formula & space group & system & theory & remark & result \\
\hline
BAs & No. 216 & C_As at the As core of the 90° Shockley partial dislocation, Burgers vector 1/6⟨112⟩, line along ⟨110⟩, glide plane (111), core structure: glide set, with the double-period reconstruction, one defect per 13.5 Å of line & HSE06 on r2SCAN geometries & the same calculation in r2SCAN missed its lab check in Si; includes the potential of a charged line, which depends on the cell & E$_{b}$ to the dislocation (E$_{b}$ > 0 attractive), E$_{F}$ − E$_{VBM}$ = 0.13 eV 1.31 eV; E$_{b}$ to the dislocation (E$_{b}$ > 0 attractive), E$_{F}$ − E$_{VBM}$ = 0.89 eV 1.31 eV \\
H-terminated Si(100)-(2×1) (one H per dimer atom) & - & band of the C-H stretch of CH bonded to two C and Si (one mode per cell) at the reacting site after the step Si-H* + CoCp2 → Si-C5H5* + CoH(C5H5), cell area 1.2 nm² & r2SCAN+rVV10 & not checked against measurements; the product may have lower forms & IR band intensity per simulation cell (electric field along the surface normal) 0.2 km/mol \\
the aqueous oxidation of the Si-Si bond of Si(SiH3)F2-SiH3 (a cluster model of silicon) by H2O2 & - & no further explicit waters, etchant at 1 mol/L, one-step oxidation & ωB97M-V/SMD//B3LYP-D4 & this method missed its lab check; a closed shell was kept, though an open one is lower; probably too high, as this functional overestimates saddles with a long O-O bond & electronic energy of the transition state relative to the separated reactants (2 Si-O bonds form, Si-Si breaks, O-O breaks and H transfer) 95.3 kJ/mol \\
amorphous indium gallium oxide with an atomic In:Ga ratio of 1:5 & - & Ga atom (bonded to 4 O; 2.84 Å from the defect) at an O vacancy holding one H (charge -1; as H on metal; the missing O was bonded to 3 Ga; nearest metals Ga at 1.7 Å, Ga at 1.8 Å, Ga at 2.2 Å, In at 3.2 Å and Ga at 3.4 Å) & LAK on r2SCAN geometries & such values missed their lab check; a learned potential made the glass; metals trap two of the electrons, and in HSE06 such forms are almost never as stable as charge +1 & ⁷¹Ga NMR quadrupolar coupling parameter C_Q -18.4 MHz \\
ZrSiO$_{4}$ & No. 141 & hydrogen interstitial (H$_{i}$), charge +1, C1 symmetry, local vibrational mode: the 3rd highest of 4, a bend or wag of H across its bond to O, in a phonon gap & r²SCAN & - & fraction of the mode's kinetic energy localized on the defect's H atom 0.67; fraction of the mode's kinetic energy on one O atom 1.00 Å from the defect H atom 0.11; kinetic energy distribution (KED) fraction for one oxygen atom in the vicinity of the defect 0.03; angle between the c axis and the displacement of the defect H atom 31 degrees \\
AlIr & No. 221 & Cr_Al at the (110) APB, R = 1/2[1-11], after in-plane sliding away from the ideal structure & PBEsol on r2SCAN geometries & not checked against measurements & segregation energy at the site closest to the fault plane (negative = bound) 0.090 eV; E$_{seg}$ at the most stable site near the fault, negative for binding -0.120 eV \\
a-InGaZnO$_{4}$ with 6.9 surface OH sites per nm² & - & band of the C-N stretch of NH bonded to C and Si (mixed with the rock of CH3 bonded to C; Si-N stretch of NH bonded to C and Si; one mode per cell) at the reacting site before the step O-H* + O-SiH2(NHtBu)* → (O)2SiH2* + tBuNH2 (earlier: SiH2(NHtBu)2 binds at O-H and loses NHtBu as tBuNH2), cell area 1.2 nm² & rev-vdW-DF2 & such values missed their lab check in r2SCAN+rVV10; one small patch, and a learned potential made the glass & ω$_{harm}$ 977 1/cm \\
Ar at the coincidence interface of Cu(111) with Ta-terminated trigonal Ta2N(0001) & - & one solute atom per 0.72 nm², matched at 13:9 surface cells, rotated by 13.9°, Ta2N strained by -1.2% and -1.2% & PBEsol & the same calculation in r2SCAN missed its lab check; an idealized interface, with no sites tried inside the Ta2N; the conductor would break within itself first & free-surface minus interface segregation energy per solute atom (Rice-Wang, negative = embrittling), with the solute on the Cu fracture surface -5.48 eV \\
bulk BP (F-43m) in which Be substitutes for 6.25% of the B (N_Be = 2.7×10²¹ cm⁻³) & - & neutral dopants arranged periodically, fixed undoped r2SCAN cell, without spin-orbit interaction & HSE06 on r2SCAN geometries & this method missed its lab check & calculated ΔE$_{g}$ (undoped host, same hole density, jellium background) -0.044 eV; hole optical mass in the jellium-doped pure host at equal carrier density 0.434 m0; ħω_p (unscreened, undoped host with jellium background, equal hole density) 2.92 eV \\
additional iridium atom in the amorphous Ta$_{2}$O$_{5}$ matrix & - & charge state +2, averaged over the lowest-energy site in each cell & r²SCAN & a learned potential made the glass & atoms-in-molecules (AIM) charge on Ir 1.05 e; N↑ − N↓ 1 μB \\
sinoite (Si$_{2}$N$_{2}$O) & - & titanium-for-silicon substitution (TiSi), spin state with total moment 1 μB for defect charge -1 and 2 μB for defect charge -2 & HISS & one charge is never the lowest (negative U); such barriers missed their lab check, and real ones can be far lower & classical activation energy for electron capture at charge -1, from the CC diagram 0.06 eV; Marcus-theory energy barrier to electron capture, initial charge -1 0.06 eV \\
hydroxylated wurtzite ZnO(0001) (5.6 bridging OH/nm²) & - & C atom (in C7H19N2Sn; bonded to 3 H and C; one of 2 alike) of the adsorbed product of the step O-H* + Sn(iPr)(NMe2)3 → O-Sn(iPr)(NMe2)2* + HNMe2, adsorbate coverage of 0.92 per nm² & PBEsol ΔSCF on r2SCAN+rVV10 geometries & its lab check passed, but had no case like this; the slab has an unscreened polarization field; the slab's own field lowers the top's lines by roughly 0.2 eV against the substrate's; the product may have lower forms & C 1s binding energy (referenced to the vacuum level of the adsorbate-free surface, calibrated to one measured line) 288.87 eV \\
α-quartz GeO$_{2}$ & No. 152 & hydrogen-aluminum pair (H$_{i}$–Al$_{Ge}$), charge +1, spin 1/2, about C1 symmetry, nucleus: O with 1 Al at 1.69 Å and 1 Ge at 1.73 Å, 2.8 Å from the atom with the most spin & HSE06 & HSE06, which gave the structure, may spread the hole too far & atomic p spin population ρ$_{p}$ (PAW sphere) 0.041 electrons \\
the reaction CH3OH* → CH3O* + H* on Mo(321) precovered with 3.6 N(CH3)2 per nm² & - & 1.11 nm² cell & RPBE//rev-vdW-DF2 & not checked against measurements & ΔE$_{rxn}$ (species adsorbed separately) -1.65 eV \\
amorphous Ga-Zn oxide (Ga:Zn = 2:1) & - & O atom (bonded to 3 Ga and 1 Zn; to 2 Ga and 1 Zn without the defect; 3.05 Å from the defect) at an O vacancy (charge 0; the missing O was bonded to 2 Ga and 1 Zn; nearest metals Ga at 1.4 Å, Zn at 1.7 Å, Ga at 1.8 Å, Zn at 3.3 Å and Ga at 3.5 Å) & r²SCAN & such values missed their lab check; a learned potential made the glass & ¹⁷O C_Q 2.51 MHz; EFG asymmetry parameter η 0.56 \\
V_N–2F complex near the interface of SiO$_{2}$ on the polar GaN faces & - & Ga-face GaN(0001)/SiO$_{2}$, interface no. 1, 1.3 Å on the GaN side & HSE06 & one site in one model; shallow levels aren't counted & preferred charge state in the p-type limit (Fermi level at the GaN VBM) 1 e; equilibrium charge state with E$_{F}$ at the conduction band edge of GaN -1 e \\
fourth intermediate in the aqueous cleavage of the Si-H bond of SiH(NH2)2-H (a cluster model of hydrogen-rich nitride or polysilazane) by water & - & 3 further explicit waters, in pure water, associative path; at this point: adduct & ωB97M-V/SMD//B3LYP-D4 & - & Si-H Wiberg bond order (bond to the leaving group) 0.76; IAO net charge q(Si) of the central atom 1.29 e; IAO partial charge of the leaving hydrogen atom -0.29 e \\
clean rutile TiO$_{2}$(110) surface & - & recoil ejection of O from the surface, T = 0 K, cell area A = 1.15 nm², outward recoil ⊥ surface, outermost O bound to 2 substrate Ti atoms & r2SCAN molecular dynamics & not checked against measurements; from the kinematics of one elastic head-on hit from behind, so not a sputtering threshold & kinematic minimum of the He ion energy for producing the threshold recoil 13.5 eV; kinematic minimum of the Ne ion energy for producing the threshold recoil 8.77 eV; kinematic minimum of the Ar ion energy for producing the threshold recoil 10.6 eV; kinematic minimum of the Kr ion energy for producing the threshold recoil 16.1 eV; kinematic minimum of the Xe ion energy for producing the threshold recoil 22.3 eV; electron energy at which the maximum energy transfer T$_{max}$ equals the threshold recoil energy 59.6 keV \\
free-standing (011) slab of polar orthorhombic (Pca21) HfO$_{2}$ with 12 cation layers & - & polar axis [001], no adsorbates & r2SCAN+rVV10 & not checked against measurements; it may have no barrier to the lower form; only metastable; the k-mesh can miss a band edge & electron affinity from the bulk CBM at the positive polar surface -0.33 eV \\
GaSb (space group F-43m) doped with 5.5×10²⁰ cm⁻³ Mg occupying 3.12% of the Ga sublattice & - & periodically repeated neutral impurities, r2SCAN+rVV10 lattice of the pure host & r²SCAN & - & ⟨Δa/a⟩ expected on full cell relaxation 0.142 %; relative change in lattice parameter per unit dopant concentration 2.59 Å³ \\
gaseous Ni(EtCp) & - & name: (ethylcyclopentadienyl)nickel & binary-encounter-Bethe (BEB) theory on G0W0 levels//ωB97X-D3(BJ) & not checked against measurements & total electron-impact ionization cross section at the peak 22.7 Å²; electron energy at the ionization cross section maximum 80 eV \\
α-cristobalite SiO$_{2}$(101) slab bearing 4.9 single silanols (≡Si-OH) per square nanometer of surface & - & loss peak (mostly the bend of CH bonded to two C and Ru) in the infrared difference spectrum (after less before, reacting groups only, field normal to the surface, 20 cm-1 line width) of the step O-Ru(C5H5)(CO)2* + H2O → O-Ru(OH)(CO)2* + CpH (earlier: RuCpEt(CO)2 binds at O-H and loses Et as C2H6), cell area 1.6 nm² & r2SCAN+rVV10 & not checked against measurements; the product may have lower forms & IR intensity loss per cell (equivalent single line of the same peak height) 6.1 km/mol \\
the reaction Si2H6* → SiH3SiH2* + H* on Ir(211) precovered with 12.8 F per nm² & - & 1.09 nm² cell & optB88-vdW//rev-vdW-DF2 & not checked against measurements; the layer rearranges into a higher form than its reference, and a lower one may exist; a pose with a barely broken bond is lower; an adsorbed state may be short-lived; it may split as it lands; an adsorbate has partly split & ΔE$_{rxn}$ (species adsorbed separately) -0.76 eV \\
amorphous In-Zn oxide (In:Zn = 1:5) & - & Zn atom (bonded to 5 O; 3.97 Å from the defect) at an O vacancy holding two H (charge +2; as one H on metal and a hydroxyl; the missing O was bonded to 2 In and 2 Zn; nearest metals Zn at 1.8 Å, In at 2.4 Å, In at 2.4 Å, Zn at 2.8 Å and Zn at 3.6 Å) & r²SCAN & not checked against measurements; a learned potential made the glass; without the cell's charged background, about 0.2 eV higher per unit of positive charge; with the core hole its sign may differ & Zn 1s binding energy shift in the initial-state approximation, relative to the Zn mean in the pristine film -0.28 eV; initial-state chemical shift of the Zn 1s XPS binding energy from the same atom's defect-free value -0.01 eV \\